Computed values

Calculations on Cs2XeF6 in Cmce, orthorhombic with r2SCAN meta-GGA yield a magnetic moment of 0.00 μB/atom.

Calculations on Co2VGe in Fm-3m, cubic with r2SCAN meta-GGA yield a magnetic moment of 0.75 μB/atom.

Calculations on CsInO2 in I-42d, tetragonal with r²SCAN+rVV10 yield a magnetic moment of 0.00 μB/atom.

With r²SCAN+rVV10, we obtain for ScGa2CrSe6 in Pmn21 a magnetic moment of 0.00 μB/atom.

With r²SCAN+rVV10, we obtain for Zr2AlSb2 in P2_1, monoclinic a magnetic moment of 0.00 μB/atom.

Calculations on Cu2ZnGe2 in I41/amd with r2SCAN meta-GGA yield a magnetic moment of 0.00 μB/atom.

Calculations on HfW4C5 in R3m, rhombohedral with r2SCAN meta-GGA yield a magnetic moment of 0.00 μB/atom.

With r2SCAN meta-GGA, we obtain for CuGaF6 in Fm-3m, cubic a magnetic moment of 0.00 μB/atom.